Computed values

When Ga4Si (P63/mmc) is calculated with DFT (r2SCAN), the enthalpy of formation is 0.15 eV atom⁻¹.